O4 Ru1 Ta1 in Cmmm by LDA -> density ρ 8.921 g cm⁻³, average distance from each atom to its closest neighbor 1.974 Å, cell length a 6.413 Å, b 6.517 Å, cell parameter along the c axis 3.082 Å, avg. NN distance at the Ta site (6 neighbors) 1.980 Å
Ag2 Ca1 O2 in C2/c by PBE -> density ρ 5.072 g cm⁻³, average distance from each atom to its closest neighbor 2.123 Å, cell length a 8.774 Å, b 9.332 Å, cell parameter along the c axis 6.357 Å, β (conventional cell) 133.6 °
Br4 Pb1 in P-43m by r²SCAN+D3(BJ) -> density ρ 4.842 g cm⁻³, average distance from each atom to its closest neighbor 2.557 Å, cell length a 5.653 Å, avg. NN distance at the Pb site (4 neighbors) 2.557 Å
BaScGeH in P-6m2 by PBEsol -> density ρ 4.861 g cm⁻³, average distance from each atom to its closest neighbor 2.501 Å, cell length a 4.690 Å, cell parameter along the c axis 4.590 Å, avg. 1NN shell distance (Sc site) 2.295 Å
C2 Fe1 Li1 O6 in R32 by PBE -> density ρ 3.017 g cm⁻³, average distance from each atom to its closest neighbor 1.469 Å, cell length a 4.633 Å, cell parameter along the c axis 16.24 Å, avg. NN distance at the Fe site (6 neighbors) 2.070 Å
As2 Au1 Ga1 Zn1 in P2/m by PBE -> density ρ 7.727 g cm⁻³, average distance from each atom to its closest neighbor 2.676 Å, cell length a 4.041 Å, b 4.009 Å, cell parameter along the c axis 6.564 Å, β (conventional cell) 103.1 °
Al4 Ni3 Pt1 in Pm by PBE -> density ρ 7.620 g cm⁻³, average distance from each atom to its closest neighbor 2.451 Å, cell length a 5.114 Å, b 3.954 Å, cell parameter along the c axis 5.408 Å, β (conventional cell) 107.3 °
Ca3 O9 Ti2 Zr1 in P4/mmm by PBEsol -> density ρ 4.081 g cm⁻³, average distance from each atom to its closest neighbor 2.092 Å, cell length a 3.952 Å, cell parameter along the c axis 11.76 Å, avg. NN distance at the Ca site (12 neighbors) 2.788 Å
Ge3 O8 Zr1 in C222 by PBE -> density ρ 5.118 g cm⁻³, average distance from each atom to its closest neighbor 1.931 Å, cell length a 5.397 Å, b 9.707 Å, cell parameter along the c axis 5.414 Å, avg. NN distance at the Ge site (6 neighbors) 1.937 Å
Nb1 Te1 in P-3m1 by rVV10 -> density ρ 7.740 g cm⁻³, average distance from each atom to its closest neighbor 2.833 Å, cell length a 3.519 Å, cell parameter along the c axis 26.47 Å, avg. 1NN shell distance (Nb site) 2.862 Å
Fe1 Ni3 Pd1 Pt3 in P-4m2 by PBE -> density ρ 14.21 g cm⁻³, average distance from each atom to its closest neighbor 2.601 Å, cell length a 3.784 Å, cell parameter along the c axis 7.537 Å, avg. NN distance at the Pd site (12 neighbors) 2.736 Å
Al2 La1 O6 Ti1 in P3m1 by PBE -> density ρ 5.147 g cm⁻³, average distance from each atom to its closest neighbor 2.031 Å, cell length a 3.197 Å, cell parameter along the c axis 12.27 Å, avg. 1NN shell distance (Al site) 2.094 Å